First-principles data

* hexagonal chromium monohydride (space group No. 194): HSE06+D3 (remark: in its own antiferromagnetic order) magnetic moment 0.00 μB/atom